Computed values

Compound  Symmetry  Method  Remark  Result
Li2Rh  P6/mmm  PBEsol  -  atomic volume 13.0 Å^3/atom
Ta₃TeSe₅  No. 8  r²SCAN+rVV10  -  atomic volume 22.9 Å^3/atom
AuZrN2  P63/mmc  r2SCAN  the magnetic order is undecided  magnetization M 0.04 μB/atom
SrAlSi₂  No. 164  PBEsol  -  phonon-limited electrical resistivity at 300 K in the lowest-resistivity direction 39.00 uOhm cm; electrical resistivity anisotropy ratio (max/min) 4.05; electron-phonon resistivity at 77 K in the Ziman approximation 6.10 uOhm cm; temperature coefficient of resistivity (TCR) due to electron-phonon scattering at 300 K 0.39 % per K; Drude relaxation time at 300 K 11.1 fs; plasma frequency (PBEsol) 2.91 eV
ilmenite-type ZnGeO3  R-3  rev-vdW-DF2  -  atomic volume 10.1 Å^3/atom
CsCl-type ScRh  -  PBEsol  -  300 K nanowire resistivity for a square cross section 8 nm on a side 21.2 uOhm cm
NiPo₂  No. 164  r²SCAN+rVV10  -  spectral width of the hyperbolic region 0.00 eV; chroma C* 11; CIE L* 86; colour coordinate a* -1; color coordinate b* 11; minimum principal-axis plasma energy ħω_p,min 4.83 eV
NaZr₂TiN₄  No. 65  PBEsol, at 300 K with vibrations  -  atomic volume at 300 K with phonon contributions (PBEsol) 11.33 Å^3/atom
CaPtH₂  No. 123  PET-OMAD, harmonic (on a structure that the potential relaxed and DFT didn't)  -  MLIP-predicted lowest ω_opt(Γ) (< 0 if imaginary) 153 cm⁻¹; ω_max(Γ) (MLIP, no LO-TO splitting) 1101 cm⁻¹; minimum phonon frequency over cell-doubling q-points with a machine-learned interatomic potential (negative values denote imaginary frequencies) 56 cm⁻¹; largest imaginary phonon frequency from a machine-learning potential (given as negative, 0 if none) 0 cm⁻¹; MLIP maximum phonon frequency 1142 cm⁻¹; average vibrational frequency calculated with a machine-learned force field 499 cm⁻¹
Hf₃N₂S  No. 160  r2SCAN  -  ρ 12.26 g/cm3; cohesive energy 6.90 eV atom⁻¹; density of states at the Fermi level 0.128 per eV per atom
double perovskite Sr₂ScTaO₆  No. 14  PBEsol  -  formation energy from the elements -3.29 eV atom⁻¹
PbBiInS₃  No. 156  r²SCAN+rVV10  -  ρ 6.70 g/cm3; formation energy with respect to competing phases 133 meV per atom; cohesive energy 3.41 eV atom⁻¹
scandium oxyiodide  No. 14  r²SCAN+D4  -  calculated bandgap 2.32 eV
Y3Pt  Pnma  r2SCAN  -  formation energy from the elements -0.76 eV atom⁻¹
Pt3V2S8  Pbam  r2SCAN  -  calculated bandgap 0.31 eV
CaAl  No. 63  r2SCAN  -  ρ 2.03 g/cm3; formation energy with respect to competing phases 33 meV per atom; cohesive energy 3.10 eV atom⁻¹; density of states at the Fermi level 0.44 per eV per atom
AgAsOF₄  No. 82  an independent-particle absorption spectrum (r²SCAN+rVV10, shifted to HSE06's gap)  by direct transitions alone, 0.60 eV above the indirect gap  photon energy at which the absorption coefficient reaches 1 μm⁻¹ 4.33 eV
CaIn6Sn2  Fmmm  r2SCAN  -  ρ 6.70 g/cm3; cohesive energy 2.70 eV atom⁻¹; density of states at the Fermi level 0.49 per eV per atom
KBi₂  No. 227  r2SCAN  -  magnetization M 0.00 μB/atom
CsAu3  R-3  r²SCAN, from the optical spectrum  -  Drude plasma energy ħω_p 4.13 eV
SrCaInN  No. 129  r²SCAN+rVV10, from the optical spectrum  -  Drude plasma energy ħω_p 3.42 eV
MoO2(OH)  P1  HSE06  -  calculated bandgap 1.28 eV
Th2CN  R-3m  r2SCAN  -  formation energy from the elements -1.10 eV atom⁻¹
L21 Ni₂NbAl  -  r2SCAN  -  magnetization M 0.00 μB/atom